Q: What does vdW-DF2 give for an antimony substitutional on bismuth in BiSrNO5 (P1) (1/4 substitution) (remark: doubtful: it includes the strain energy of another functional's geometry)?
A: The substitution energy E_sub is -0.4 eV.

Q: What does DFT-HSE06 give for Zr8C3N5 (Cm)?
A: The mean density of states in a window of roughly ±0.4 eV centred on E_F is 0.215 states/eV per atom.

Q: What does SOGGA give for Al6Cu2RuW(010) (Amm2) (d_slab = 4.3 Å) (remark: doubtful: it includes the strain energy of another functional's geometry)?
A: The surface energy σ is 1.7 J/m2.

Task: estimate the DSH result for Ca2NH (Fd-3m).
Answer: computed E_gap 2.9 eV

Q: What does DFT-r2SCAN give for Ag2CaSi2 (I4/mmm)?
A: The mean density of states in a window of roughly ±0.4 eV centred on E_F is 0.278 states/eV per atom.

Q: What does HSEsol give for the (0001) surface of Co4Ni3 (P63/m) (9.9 Å film)?
A: The WF is 4.7 eV.

Q: What does DFT-r2SCAN give for ordered W0.75Mo0.25Si2 (Cmmm)?
A: The cell parameter a is 6.427 Å, the unit-cell edge length b is 15.61 Å and the lattice parameter c is 3.210 Å.

Q: What does DFT-r2SCAN give for ordered Zr5Mo0.5W0.5 (P-1)?
A: The crystallographic density D_x is 7.545 g/cm^3, the average nearest-neighbor distance is 2.880 Å, the cell parameter a is 5.816 Å, the unit-cell edge length b is 6.845 Å, the lattice parameter c is 7.716 Å and the mean Mo–neighbor distance (8 nearest neighbors) is 2.855 Å.